Computed values

According to r2SCAN+rVV10, the band of the bend of OH bonded to Si (the highest in wavenumber of 4 such; one mode per cell) at the reacting site after the step O-Ru(C5H5)* + HCOOH → O-Ru(O2CH)* + CpH (earlier: RuCp2 binds at O-H and loses Cp as CpH) on α-cristobalite SiO2(101) with 4.9 single silanols per nm² (1.6 nm² cell) (remark: not checked against measurements; the product may have lower forms) has an out-of-plane IR intensity per cell of 5.3 km/mol.